Crystal & Space group & System & Functional & Remark & Result \\
\hline
Ti6MnP2 & P31m & - & r²SCAN+rVV10+SOC & - & density of states within about 0.4 eV of the Fermi level 0.959 states/eV per atom \\
MAX-phase Ti2GaN & - & - & N12 & - & density of states within about 0.2 eV of the Fermi level 0.445 states/eV per atom \\
MgZnS2 & Pna2_1 & O on the S site (site 2 of 2), site fraction 1/16 & r2SCAN meta-GGA & - & calculated widest gap near the Fermi level 3.075 eV; calculated gap between filled and empty levels 3.075 eV \\
RuIr4 (100) surface & I4/m & 9.0 Å thick film & DFT (PBEsol) & - & surface energy 3.75 J/m2 \\
YScInN3 (010) surface & Pmmn & 9.4 Å thick film & r2SCAN meta-GGA & - & ionization energy 3.92 eV \\
Ti6IrBi & Pm-3 & Co substituting for Ir, 1 in 4 & HSE06 hybrid DFT & - & substitution energy 3.09 eV \\
Hf5Pd3 & P4/mmm & Au on the Pd site (site 1 of 2), site fraction 1/12 & optB86b-vdW & doubtful: the average over energy may be far from the value at the Fermi level itself, and can even change the other way & density of states within about 0.4 eV of the Fermi level 0.795 states/eV per atom \\
Y4Co4InGa & P4/m & - & r2SCAN meta-GGA & doubtful: it relaxed to a cell whose proportions differ from the given one's by over 8% & volume 19.9 Å³/atom \\
B4PAs2Sb & R3m & (11-20) surface, 6.8 Å film & r²SCAN+rVV10 & - & calculated smallest direct gap 0.952 eV \\
Sc5AsSe5 & C2/m & - & MACE-MPA-0 (machine-learned potential) & - & volume 22.1 Å³/atom \\
Ca2ZnO3 & Immm & (100) surface, 9.7 Å film & HSE06 hybrid DFT & - & calculated smallest direct gap 2.996 eV \\
CsRb2MgBr5 (100) surface & Immm & 7.9 Å thick film & HSE06 hybrid DFT & - & ionization energy 5.85 eV \\